Task: estimate the r²SCAN result for an In atom (neighbours O at 2.07, 2.07, 2.13, 2.18 and 2.25 Å; nearest metal Ga at 2.92 Å; 4.97 Å from the defect) at an O vacancy (charge +1; the missing O was bonded to 1 In and 2 Zn; nearest metals Zn at 2.0 Å, In at 2.2 Å, Zn at 2.9 Å, Ga at 3.1 Å and Ga at 3.3 Å) in amorphous InGaZnO4 of low density (5.24 g/cm³) (remark: a learned potential made the glass; it may ionize in a larger cell; this form is never the stable one in HSE06).
Answer: net s spin on the atom (in its PAW sphere) 0.008 electrons, net p spin on the atom (in its PAW sphere) 0.001 electrons and net d spin on the atom (in its PAW sphere) 0.000 electrons